First-principles data

At the GFN1-xTB (tight binding) level, ordered In0.5Ga0.5N [P-4m2] shows an enthalpy of mixing ΔH_mix from the F-43m end members GaN and InN of -63.30 meV atom⁻¹.
At the LDA level, In3GaN4 [P-43m] shows an enthalpy of mixing ΔH_mix from the F-43m end members GaN and InN of 24.19 meV atom⁻¹.